Computed values

the splitting of adsorbed HCN into adsorbed CH and one nitrogen adatom on the silicon-terminated (210) face of HfSi (axis lengths b < c < a) was studied in r2SCAN+rVV10//rev-vdW-DF2 (remark: not checked against measurements), where its reaction energy (each species adsorbed separately) equals -0.93 eV. Within r2SCAN (VASP), Ge_Sb at the ISF on the (111) plane in aluminum antimonide (space group F-43m, no. 216) (charge -1) is found to have a Bader charge of Ge (on the site nearest the fault plane) of -2.1 e, a shortest Ge-Al distance (on the site nearest the fault plane) of 2.476 Å, a displacement of Ge off its site (on the site nearest the fault plane) of 0.00 Å, a Bader charge of Ge (far from the fault) of -2.1 e, a shortest Ge-Al distance (far from the fault) of 2.473 Å and a displacement of Ge off its site (far from the fault) of 0.00 Å. An In atom (bonded to 5 O; 2.66 Å from the defect) at an O vacancy holding one H (charge +1; as H on metal; the missing O was bonded to 1 In and 2 Ga; nearest metals Ga at 2.1 Å, Ga at 2.5 Å, In at 3.1 Å, Ga at 3.2 Å and Ga at 3.6 Å) in amorphous In-Ga oxide (In:Ga = 2:1) was studied in HSE06 on r2SCAN geometries (remark: such values missed their lab check, which had only other elements; a learned potential made the glass), where its quadrupole coupling C_Q of ¹¹⁵In equals 201 MHz. Re substituting for Ta (Re_Ta) in B-tantalum pentoxide was studied in DD-RSH-CAM (remark: spin-orbit coupling matters here, and is left out; less sure for a partly filled d or f shell; a charge may not be stable), where its transition level above valence band (+1/0) equals 3.20 eV, its transition level below conduction band (+1/0) equals 2.45 eV, its transition level above valence band (0/-1) equals 3.40 eV, its transition level below conduction band (0/-1) equals 2.25 eV, its transition level above valence band (-1/-2) equals 5.05 eV and its transition level below conduction band (-1/-2) equals 0.60 eV. Within PBEsol on HSE06 geometries, a P–vacancy defect pair (P_Ge–V_Si) in zinc-blende SiGe (space group F-43m, no. 216) (an ordered alloy, charge -2, spin 1/2, about Cs symmetry, nucleus: Ge with 4 Si at 2.41 to 2.44 Å, 4.19 Å from the atom with the most spin, mean of 2 alike) (remark: rough, as it's sensitive to the k-mesh; the isotropic part lacks core polarization) is found to have an isotropic ⁷³Ge hyperfine coupling a of -5.37 MHz and an axial ⁷³Ge hyperfine coupling b (A∥ = a + 2b) of -1.40 MHz. a short-circuited metal-ferroelectric-metal capacitor of P4mm BaTiO₃(001) with MoO₂-terminated SrMoO₃(001) as the metal (17 cation planes thick, ending in BaO, cubic perovskite SrMoO3 strained to fit the film, abrupt single-domain model, planes counted from the interface that the polarization points away from) was studied in r2SCAN+rVV10 (remark: not checked against measurements), where its density of states at the Fermi level in cation plane 13 equals 0.0036 per eV per cation, its density of states at the Fermi level in cation plane 14 equals 0.35 per eV per cation, its density of states at the Fermi level in cation plane 15 equals 0.0054 per eV per cation, its density of states at the Fermi level in cation plane 16 equals 0.43 per eV per cation and its density of states at the Fermi level in cation plane 17 equals 0.014 per eV per cation. the gas-phase reaction Ir(iPr-amd)3 + H2O → Ir(OH)(iPr-amd)2 + HiPr-amd (iPr-amd: N,N'-diisopropylacetamidinato) was studied in ωB97M(2)//PBE0-D3(BJ) (remark: not checked against measurements; the saddle lies below the separated products; the barrier from the reactants' complex may be much higher), where its activation enthalpy at 298 K (one step, from separated reactants) equals 92.5 kJ/mol. Within one-shot HSE06 on r2SCAN+rVV10 orbitals and geometries, free-standing HfO₂(111) (rhombohedral R3 parent phase, thickness of 5 cation layers) (indexed on a 5.1 × 5.1 × 5.1 Å cell, with 1 × (OH⁻ added on the positive face and H⁺ added on the negative face) per 44 Å² cell, faces named by its polarization as cut) (remark: not checked against measurements) is found to have an energy of the crystal that it was cut from relative to the bulk monoclinic (P21/c) phase of 211.0 meV per cation.